Computed values

We ran r2SCAN+rVV10 on a PtSe₂/PtS₂ heterobilayer and found that its binding energy is 14.8 meV/Å², its spacing is 3.37 Å and its interface dipole is -0.0583 eV.

When P4/mbm Nb3Si2(110) on Cmc21 BaZnF4(010) is calculated with r2SCAN+rVV10 with HSE06 band edges (remark: this method failed a lab check: a barrier's change between two metals on one substrate), the electron barrier is 1.08 eV and the hole barrier is 6.09 eV.

We ran r2SCAN+rVV10 on hexagonal YSF (101̄0) covered by 3C-Ag (110), lattice match 2 (remark: this method failed a lab check: work of separation) and found that its work of separation is 0.525 J/m².

We ran r2SCAN+rVV10 on cubic KMgF₃ (100) covered by rock-salt NbN (100) (remark: this method failed a lab check: work of separation) and found that its work of separation is 0.627 J/m².

When rhombohedral ScCl₃ (0001) covered by fcc Cu (111) is calculated with r2SCAN+rVV10 (remark: this method failed a lab check: work of separation), the work of separation is 0.287 J/m².

We ran r2SCAN+rVV10 with HSE06 band edges on P63mc AlN(11-20) on Pnma YScO3(110) and found that its valence offset (film less substrate) is 1.07 eV and its conduction offset (film less substrate) is 0.415 eV.

We ran r2SCAN+rVV10 on cubic ZnSe (100) covered by fcc Co (100) (remark: this method failed a lab check: work of separation) and found that its work of separation is 1.90 J/m².

We ran r2SCAN+rVV10 on hexagonal Sc₂O₂S (0001) covered by hexagonal Hf (0001) and found that its shortest distance across is 2.14 Å and its interface dipole is 1.58 eV.

When 3C-Ag (111) on top of cubic InAs (111)A is calculated with r2SCAN+rVV10 with HSE06 band edges (remark: this method failed a lab check: a barrier's change between two metals on one substrate), the electron barrier is -0.266 eV and the hole barrier is 0.556 eV.

We ran r2SCAN+rVV10 on tetragonal BaZrN₂ (001) covered by orthorhombic Pd₂B (010) (remark: this method failed a lab check: work of separation) and found that its work of separation is 1.51 J/m².

When the interface between Au (111) and W₂C (111) (ζ-Fe2N structure) is calculated with r2SCAN+rVV10, the work of separation is 2.89 J/m², the work of adhesion (at most twice the metal's surface energy) is 2.45 J/m², the contact angle is 0 degrees and the spacing is 1.76 Å.

We ran r2SCAN+rVV10 on the CoNiSe₄ bilayer (remark: this method failed a lab check: work of separation) and found that its work of separation is 0.653 J/m².

We ran r2SCAN+rVV10 on P4/mmm SrNb4O6(001) on P63/mmc BaAgP(10-10) and found that its shortest distance across is 2.41 Å and its interface dipole is -0.698 eV.

We ran HSE06 with spin–orbit coupling on the GeSn (Sn content 12.5%)/SiSn (Sn content 9.375%) heterojunction on Si₀.₅Ge₀.₅(001) and found that its electron barrier from the first layer into the second is -0.357 eV, its hole barrier from the first layer into the second is 0.903 eV and its theoretical second layer's gap is 0.839 eV.

When a film of cubic InP (110) on bixbyite Lu₂O₃ (110) is calculated with r2SCAN+rVV10 with HSE06 band edges, the valence offset (film less substrate) is 1.86 eV and the conduction offset (film less substrate) is -2.48 eV.

We ran r2SCAN+rVV10 on rhombohedral InSe (0001) covered by tetragonal Sr₄As₂O (001) and found that its work of separation is 0.419 J/m², its shortest distance across is 3.34 Å and its interface dipole is -0.981 eV.

We ran r2SCAN+rVV10 on cubic Ge (100) covered by rhombohedral NaTmS₂ (101̄4) and found that its shortest distance across is 2.44 Å and its interface dipole is -1.44 eV.

We ran HSE06 with spin–orbit coupling on GaSb/In0.625Al0.0625Ga0.3125As on GaSb(001) and found that its electron barrier from the first layer into the second is -0.777 eV, its hole barrier from the first layer into the second is 0.458 eV, its theoretical first layer's gap is 0.589 eV and its theoretical second layer's gap is 0.270 eV.

When In0.0625Ga0.9375P/GaAs0.1875P0.625Sb0.1875 on AlAs0.4375P0.5625(001) is calculated with HSE06 with spin–orbit coupling, the electron barrier from the first layer into the second is 0.108 eV, the hole barrier from the first layer into the second is -0.450 eV, the theoretical first layer's gap is 1.96 eV and the theoretical second layer's gap is 1.62 eV.

We ran r2SCAN+rVV10 on hexagonal Nb₅N₆ (0001) covered by fcc Cu (111) and found that its work of separation is 2.34 J/m², its shortest distance across is 2.73 Å and its contact potential is 1.26 eV.

When a film of tetragonal Na₃PaF₈ (112) on cubic Si (111), lattice match 2 is calculated with r2SCAN+rVV10 with HSE06 band edges, the valence offset (film less substrate) is -5.01 eV and the conduction offset (film less substrate) is 0.187 eV.

When Fm-3m TiC(100) on P4/nmm LaCuOS(001) is calculated with r2SCAN+rVV10 with HSE06 band edges (remark: this method failed a lab check: a barrier's change between two metals on one substrate), the electron barrier is 2.20 eV and the hole barrier is 0.661 eV.

We ran r2SCAN+rVV10 with HSE06 band edges on P-43m Cu3NbS4(100) on P4/nmm BiOBr(001) and found that its valence offset (film less substrate) is 2.42 eV and its conduction offset (film less substrate) is 2.20 eV.

We ran r2SCAN+rVV10 on cubic Rb₂O (111) covered by face-centered cubic Au (110) (remark: this method failed a lab check: work of separation) and found that its work of separation is 0.753 J/m².